DFT results

When trigonal Al6SbAs5(10-10) surface [P31m, no. 157] (18.3-Å-thick slab) is calculated with SCAN (remark: doubtful: it includes the strain energy of another functional's geometry), the surface formation energy is 0.8 J/m².

We ran r²SCAN on orthorhombic PbSnO3(110) surface [Cmcm, no. 63] (12.4-Å-thick slab) and found that its surface formation energy is 0.9 J/m².